- the reaction WCl6(g) + 6 HI(g) → W(s) + 3 I2(g) + 6 HCl(g): ωB97M-V with measured sublimation enthalpies (remark: this method missed its lab check) reaction enthalpy at 298 K 0.07 eV
- decomposition of SiHCl$_{3}$* to SiCl$_{3}$* + H* over silicon-terminated NbSi$_{2}$(10-12) with preadsorbed iodine (5.2 atoms/nm²), slab area 1.53 × 10⁻¹⁴ cm² per cell: optB88-vdW//rev-vdW-DF2 (remark: the same calculation in rev-vdW-DF2 missed its lab check on clean surfaces' barriers) transition-state level on the energy profile, with the gas-phase reactant as zero 0.30 eV
- antipolar orthorhombic (Pbca) Hf0.75Zr0.25O2 with Ba on 6.25% of the cation sites and compensating vacancies on 3.12% of the O sites, stress-free, one quasi-random Hf23Zr7Ba2O62 cell: r²SCAN (remark: not checked against measurements) total energy difference with respect to the polar Pca2_1 polymorph -27.0 meV per formula unit
- cubic diamond (carbon), Ru at a substitutional site (RuC), net charge +1, 1 unpaired e⁻, 1E20 defects/cc, temperature 300 K, relaxation-time approx., free-carrier scattering omitted: r²SCAN + T-matrix and Boltzmann transport (remark: this method missed its lab check on dopants that give free carriers; leaves out scattering by the defect's spin or reorientation; rough, as its electronic state depends on the k-points; sensitive to a small gap between the defect's levels) frequency up to which the spectral thermal conductivity integrates to 50% of κ$_{lat}$ 12 THz, phonon mean free path ℓ at which the normalised accumulated κ is 50% 140 nm